Q: What does r²SCAN+D3(BJ) give for CBrN [Pmmn] (+1.6% biaxial strain in the (010) plane)?
A: The energy relative to the unstrained cell is 1.137 meV/atom and the mean in-plane stress, positive in tension is 0.485 GPa.

Task: estimate the PBEsol result for Cd3HgS2Se2 [R3m] ((11-20)-plane biaxial strain: +0.8%).
Answer: energy relative to the unstrained cell 0.724 meV/atom and mean in-plane stress, positive in tension 0.659 GPa

Task: estimate the rev-vdW-DF2 result for Hf3PtSe8 [P1] ((001)-plane biaxial strain: -2%).
Answer: energy relative to the unstrained cell 5.397 meV/atom and mean in-plane stress, positive in tension -1.835 GPa

Task: estimate the PET-OMAD-S (machine-learned potential) result for In3Ga2AsSb4 [R3m] (+1% equibiaxial strain in (0001), other strain components zero).
Answer: energy relative to the unstrained cell 1.986 meV/atom and mean in-plane stress, positive in tension 1.024 GPa